First-principles data

A surface Si atom (bonded to 3 Si, and to Al of the adsorbate; 0.2 Å below the adsorbate-free surface's top heavy atom) beside intact adsorbed AlMe2Cl on pristine p(2×2)-reconstructed Si(100) with buckled dimers (coverage 0.85 × 10¹⁴ cm⁻²) was studied in PBEsol ΔSCF on r2SCAN+rVV10 geometries (remark: its lab check passed, but had no case like this; partly dissociated, with a bond stretched by over 18%; at best metastable, as a reacted form is lower), where its Si 2p3/2 core-electron binding energy (CEBE) from the adsorbate-free substrate's vacuum level on a scale anchored to one measured line equals 104.05 eV and its Si 2p3/2 binding energy shift relative to the substrate peak equals -0.29 eV.